Computed values

[r²SCAN on HSE06 geometries] alpha-quartz silica, Zr_Si–S_O complex, charge +1, spin 1/2, about C1 symmetry, nucleus: O with 2 Si at 1.60 to 1.62 Å, 3.05 Å from the atom with the most spin, the lower in isotropic coupling's size of 2 such: quadrupole coupling eQVzz/h of ¹⁷O = -4.78 MHz, net spin on the atom (in its Voronoi cell) = 0.015 electrons
[r²SCAN on HSE06 geometries] sapphire (aluminum oxide), Ga_Al–Cl_O complex, charge 0, spin 1/2, about C1 symmetry, nucleus: O with 3 Al at 1.81 to 1.93 Å, 2.42 Å from the atom with the most spin (remark: this charge is never the stable one): quadrupole coupling eQVzz/h of ¹⁷O = 2.13 MHz, net spin on the atom (in its Voronoi cell) = 0.035 electrons
[PBEsol on HSE06 geometries] rutile titanium dioxide (No. 136), v_O–Ga_Ti complex, charge 0, spin 1/2, about C1 symmetry, nucleus: O with 3 Ti at 1.86 to 2.02 Å, 2.02 Å from the atom with the most spin (remark: the defect's images may have set the spin's place; the sign means little, as η is near 1): quadrupole coupling eQVzz/h of ¹⁷O = -1.12 MHz
[r²SCAN on HSE06 geometries] m-zirconium dioxide, Ti_Zr–Mg_Zr complex, charge -1, spin 1/2, about C1 symmetry, nucleus: O with 1 Mg at 2.17 Å and 2 Zr at 2.21 to 2.26 Å, with the most spin (remark: this charge is never the stable one): quadrupole coupling eQVzz/h of ¹⁷O = -13.5 MHz, net spin on the atom (in its Voronoi cell) = 0.785 electrons